Computed values

1. ScSbSeTe2, two-dimensional crystal: PBE (remark: doubtful) CBM depth below vacuum 4.60 eV
2. Mg3CTe [#221]: PBEsol lattice constant a 4.460 Å, ρ 3.978 g/cm3, nearest-neighbor distance averaged over all atoms 2.415 Å, shortest center-to-vertex distance in the Te coordination polyhedron 3.154 Å, longest Te–X distance (X = first-shell neighbor) 3.154 Å
3. ordered W0.5Mo0.5Ge0.75Si1.25 [#6], +3% uniaxial strain along [010], other dimensions held: PBEsol calculated energy gap 0.00 eV
4. Li2VCrO4 [#12], -3% uniaxial strain along [001]: PET-OMat-S (machine-learned potential) E(ε) − E(0) 5.939 meV/atom, tension-positive uniaxial stress -6.880 GPa